trigonal La2GeBr2 (P-3m1) by rev-vdW-DF2 -> density 5.121 g/cm³, mean distance to the nearest neighbour 3.071 Å, lattice constant a 4.404 Å, lattice constant c 9.851 Å, mean distance from the Ge site to its 6 nearest neighbours 3.060 Å
triclinic As2SnTeSe4 (P1) by DFT-PBEsol -> density 4.982 g/cm³, mean distance to the nearest neighbour 2.481 Å, lattice constant a 6.312 Å, lattice constant b 6.710 Å, lattice constant c 6.840 Å, mean distance from the As site to its 3 nearest neighbours 2.517 Å